DFT results

ScGeNbO₆ (No. 102) was studied in r²SCAN, where its rms displacement at 298 K (O, c) equals 0.068 Å and its rms displacement at 298 K (O, perpendicular to c) equals 0.074 Å.
The P 2p core level of LaPSe4 (P21/m) (reference: CoP, in space group 62) was studied in r²SCAN, where its binding energy from the valence band top equals 130.76 eV, its binding energy shift equals 1.26 eV, its initial state part of the shift equals 0.40 eV and its screening part of the shift equals 0.86 eV.
CoCl₂·2H₂O (No. 12) was studied in HSE, where its electronic permittivity equals 2.84, its refractive index equals 1.68, its birefringence equals 0.094, its reflectance below the gap equals 0.065 and its electronic polarisability equals 9.65 Å³ per formula unit. When CoCl2·2H2O (C2/m) is measured, the refractive index is 1.62.
AlVO3 (P21/m) (at 300 K) was studied in r²SCAN+U, where its cubic forces at classical thermal displacements percent of harmonic equals 13, its four phonon percent of heat carrying phonons scattering equals 2 and its tunnelling percent of conductivity equals 1.